Calculated properties

r²SCAN predicts that TiMo4In in F-43m, no. 216 has a polycrystalline Poisson's ratio ν (Hill average) of 0.335, a vL (polycrystal) of 5.696 km s⁻¹, a shear sound speed (polycrystalline) of 2.841 km s⁻¹ and a ΘD (elastic) of 367.9 K.
PET-OMat-S (machine-learned potential) gives La3Ru2Ge3 in C2/m, no. 12 (same cell size and shape as La3Ru2Sn3) a G_VRH of 26.72 GPa, a polycrystalline Young's modulus (Hill) of 64.74 GPa, a polycrystalline Poisson's ratio ν (Hill average) of 0.211, a vL (polycrystal) of 3.327 km s⁻¹, a shear sound speed (polycrystalline) of 2.013 km s⁻¹ and a ΘD (elastic) of 222.6 K.
r²SCAN predicts that Al3PAsSb in P3m1 has a calculated VBM–CBM gap of 0.68 eV.
LDA (VWN) predicts that Zr3Fe2Cu in Cmmm, no. 65 ((001) plane strained biaxially by +2%) has an electronic density of states near the Fermi level (within about 0.2 eV) of 0.714 states/eV per atom.